DD-PBE0 on HSE06 geometries predicts that the fluorine–titanium complex (F(i)–Ti(Zr)) in baddeleyite (zirconium dioxide) (charge -2, spin 1/2, about C1 symmetry, nucleus: Zr with 7 O at 2.08 to 2.25 Å, 3.39 Å from the atom with the most spin) (remark: not checked against measurements) has a ⁹¹Zr quadrupole coupling constant CQ of -23.5 MHz.
PBEsol on HSE06 geometries predicts that chromium on the hafnium site in ordered Hf0.5Zr0.5O2 in Pc (polar orthorhombic phase, Hf and Zr in alternate (001) planes, charge 0, spin 1, about C1 symmetry, nucleus: Zr with 7 O at 2.04 to 2.33 Å, 3.34 Å from the atom with the most spin) (remark: not checked against measurements) has a ⁹¹Zr quadrupole coupling constant CQ of 21.9 MHz.
PBEsol on HSE06 geometries gives the zirconium–barium complex (Zr(Hf)–Ba(Hf)) in monoclinic hafnia (charge -1, spin 1/2, about C1 symmetry, nucleus: Zr with 7 O at 1.93 to 2.28 Å, part of the defect, 4.68 Å from the atom with the most spin) (remark: this charge is never the stable one) a ⁹¹Zr quadrupole coupling constant CQ of 40.1 MHz and a N↑ − N↓ in the atom's Voronoi cell of 0.000 electrons.